compound, space group, system, method, remark, result
Si2CGe, "Cm, monoclinic", -, PET-MAD-S 1.6 (machine-learned potential), -, formation energy from the elements 0.3 eV atom⁻¹
Sn5GeSi4, Imm2, -, PET-OMat-S (machine-learned potential), -, minimum optical phonon frequency ω_min at the Γ point (imaginary modes negative) 53.02 cm^-1
TiNbGe2, "Amm2, orthorhombic", +1.5% (100) biaxial strain, r2SCAN+SOC, doubtful: it includes the strain energy of another functional's geometry, strain energy Es -1.506 meV per atom
Tl5Ga3, "C2/m, monoclinic", -, PET-OMAD-S (machine-learned potential), doubtful: it relaxed to a cell whose proportions differ from the given one's by over 8%, V/N 25 A^3/atom
CsKGe2Cl6, "P4/mmm, tetragonal", -, DFT (PBEsol), -, V/N 28 A^3/atom
Pb2NbSnO6, "P4/mmm, tetragonal", -, SevenNet-l3i5 (machine-learned potential), without LO-TO splitting, top zone-centre optical mode 599 cm^-1
CaBrCl, "P2/m, monoclinic", +1.2% (001) biaxial strain, DFT (PBEsol), -, strain energy Es 0.694 meV per atom; avg. in-plane stress (+ = tension) 0.304 GPa
PbSiO4, "I-4, tetragonal", -, PET-MAD-S 1.6 (machine-learned potential), -, V/N 18 A^3/atom